Calculated properties

Within PBEsol, ordered Ta₀.₆₂₅Nb₀.₃₇₅ (space group P4/mmm, tetragonal) is found to have an E_f of 0.00 eV atom⁻¹.
Within rVV10, substitutional Br on the Se site (BrSe) (next to 3 As) in As₂Se₅Sn₂ (space group P3̄m1, trigonal) (1/20 substitution) (remark: doubtful) is found to have a ΔE_sub of -0.27 eV.